Simulation summary

[DFT (r2SCAN)] SrGe₇P₁₂ (space group R-3), (11-20) surface plane, a half-occupied layer of SrGe termination above P, from the bulk band edges: ionization energy = 4.81 eV
[hybrid DFT (HSE06)] orthorhombic calcium hafnate, (010) surface plane, O termination above Hf, from the bulk band edges: ionization energy = 7.03 eV
[hybrid DFT (HSE06)] 3R-niobium disulfide, (0001) surface plane, S termination above Nb, from the bulk band edges: ionization energy = 6.44 eV
[hybrid DFT (HSE06)] ZnFeIrO₆ (space group P-31c), (0001) surface plane, Zn termination above 3 O, from the bulk band edges: ionization energy = 5.46 eV
[r2SCAN+rVV10] Ag₂HgSnS₄ (space group I-42m), (101) surface plane, a half-occupied layer of Hg termination above S, from the bulk band edges: ionization energy = 5.61 eV
[r2SCAN+U] FeTi2O5 (space group Cmcm), (001) surface, ending in O over Ti, from the bulk band edges: ionization energy = 5.29 eV
[hybrid DFT (HSE06)] thortveitite-type In2Ge2O7 (space group C2/m), (111) surface, ending in O over InO, from the bulk band edges: ionization energy = 8.56 eV
[r2SCAN+rVV10] AgAlTeS (space group Cc), (110) surface plane, Ag termination above Te, from the bulk band edges: ionization energy = 5.55 eV
[DFT (r2SCAN)] Ca4SbAsO (space group I4mm), (110) surface, ending in half a plane of Ca over Ca2SbAsO, from the bulk band edges: ionization energy = 2.62 eV
[hybrid DFT (HSE06)] HT-K₂LiAlF₆, (01-12) surface plane, K termination above F, from the bulk band edges: ionization energy = 8.54 eV
[DFT (r2SCAN)] bowieite (rhodium(III) sulfide), (100) surface plane, S termination above Rh, from the bulk band edges: ionization energy = 5.32 eV
[DFT (r2SCAN)] La₂HfSe₅ (space group Pnma), (100) surface plane, Se termination above Se and 2 La, from the bulk band edges: ionization energy = 4.47 eV